DFT results

CuCdSnO3 [P4mm]; rev-vdW-DF2; density of states within about 0.4 eV of the Fermi level: 0.253 states/eV per atom